DFT results

## InAl$_2$BN$_4$ [P2/m]
PET-OMat-S (machine-learned potential) results
volume: 9.4 Å³/atom

## Ir4Al5 [P-1]
hybrid DFT (HSE06) results
volume: 14.3 Å³/atom